amorphous silicon-sulfur (50 at.% Si and 50 at.% S) by r2SCAN+rVV10 (remark: a learned potential made the glass) → ε∞ 5.47, static dielectric constant κ 7.45
amorphous Si0.68B0.17La0.15Ox by r2SCAN+rVV10 (remark: a learned potential made the glass) → ε∞ 2.44, static dielectric constant κ 6.34